When β-platinum(IV) oxide (-1.2% biaxial strain in the (001) plane) is calculated with GGA-PBE, the computed smallest direct gap is 0.860 eV.